DFT results

Formula; Space group; Case; Theory; Remark; Result
ordered NbAs0.25P0.75; C2; -1% (001) biaxial strain; PET-OMat-S (machine-learned potential); -; "energy relative to the unstrained cell 4.232 meV/atom; mean in-plane stress, positive in tension -4.169 GPa"
InB2N3; Cmc2_1; +1.5% (100) biaxial strain; DFT (r2SCAN); -; "energy relative to the unstrained cell 8.460 meV/atom; mean in-plane stress, positive in tension 10.46 GPa"
InAl3PAs3; Pm; -0.8% uniaxial strain along [001]; GFN1-xTB (tight binding); -; "energy relative to the unstrained cell 0.214 meV/atom; uniaxial stress, positive in tension -0.409 GPa"
sinoite (disilicon dinitride oxide); -; -3% (001) biaxial strain, out-of-plane dimension fixed; PET-OMat-S (machine-learned potential); -; "energy relative to the unstrained cell 20.19 meV/atom; mean in-plane stress, positive in tension -8.474 GPa"
MoSeTe; -; 2D form, under an in-plane biaxial strain of -1.2%; DFT (r2SCAN); -; "energy relative to the unstrained cell 3.833 meV/atom; mean in-plane stress, positive in tension -1.528 N/m"
yttrium indium scandium nitride (YInSc5N7); Cm; +2% (001) biaxial strain, out-of-plane dimension fixed; DFT-PBE; -; "energy relative to the unstrained cell 12.78 meV/atom; mean in-plane stress, positive in tension 7.949 GPa"
ε-dititanium nitride; P4_2/mnm; +3% axial strain along [100] at fixed cross-section; GFN1-xTB (tight binding); -; "energy relative to the unstrained cell -63.71 meV/atom; uniaxial stress, positive in tension 1.919 GPa"
ordered Ge2.5Si0.5N4; I-4; +1.5% (001) biaxial strain; MACE-MPA-0+D3(BJ) (machine-learned potential); -; "energy relative to the unstrained cell 4.166 meV/atom; mean in-plane stress, positive in tension 4.009 GPa"
α-Ga2O3; R-3c; +3% shear strain between [0001] and [1-100]; DFT-PBEsol; -; "energy relative to the unstrained cell 2.198 meV/atom; shear stress 2.385 GPa"
Nb2O5; Pbam; -1.5% biaxial strain in the (001) plane; DFT-PBE; -; "energy relative to the unstrained cell 1.996 meV/atom; mean in-plane stress, positive in tension -1.156 GPa"
Sr2HfSnO6; P4/m; +1.6% uniaxial strain along [100], other dimensions held; SevenNet-0 (machine-learned potential); -; "energy relative to the unstrained cell 2.530 meV/atom; uniaxial stress, positive in tension 3.631 GPa"
Hf2TiS6; -; sheet, -1.5% biaxial strain in its plane; DFT-PBE; -; "energy relative to the unstrained cell 5.294 meV/atom; mean in-plane stress, positive in tension -1.603 N/m"
Sn3Si; P-4m2; -1.5% biaxial strain in the (100) plane; GFN1-xTB (tight binding); -; "energy relative to the unstrained cell 3.226 meV/atom; mean in-plane stress, positive in tension -1.167 GPa"
In3Ga3P5As; P3m1; strained +4.5% in shear between [1-100] and [0001]; DFT-PBE; -; "energy relative to the unstrained cell 4.658 meV/atom; shear stress 1.360 GPa"
ordered Sn0.25Ge0.75; P-6m2; +1% (0001) biaxial strain; PET-MAD-S 1.6+D3(BJ) (machine-learned potential); -; "energy relative to the unstrained cell 1.820 meV/atom; mean in-plane stress, positive in tension 1.115 GPa"
Ba2SrCaTi4O12; I4/mmm; -3% (110) biaxial strain, out-of-plane dimension fixed; DFT-PBEsol; doubtful; energy relative to the unstrained cell 33.05 meV/atom